Simulation summary

monoclinic As<sub>4</sub>SeS<sub>3</sub>Br<sub>4</sub> [#8] by rVV10 (remark: doubtful: the cell and its end members may not have kept one structure) => energy of mixing from AsSBr and AsSeBr in the P21/m structure 1.059 meV/atom
monoclinic As<sub>2</sub>SeSBr<sub>2</sub> [#6] by PET-OMat-S+D3(BJ) (machine-learned potential) => energy of mixing from AsSBr and AsSeBr in the P21/m structure 2.411 meV/atom